Calculated properties

crystal	space group	system	method	result
tetragonal RhZr4Ge	I422	(100) slab, 9.8 Å film	r2SCAN	mean nearest-neighbour (NN) spacing 2.707 Å; vertical distance between the film's topmost and bottommost nuclei 8.177 Å; closest atom–atom distance 2.555 Å
cubic AgLuCs2Br6	Fm-3m	-	HSE06	computed largest spacing between adjacent energy levels near the Fermi level 4.324 eV; computed gap between the highest occupied and lowest unoccupied levels 4.324 eV
PtNiSi	P4/nmm	Ge substituting for Si, 1 in 8	PBEsol	average DOS within approximately ±0.4 eV of the Fermi level 0.186 states/eV per atom
monoclinic Sc2Fe2CSn2	C2/m	(010) slab, 8.4 Å film	r2SCAN	computed VBM–CBM gap 0.0 eV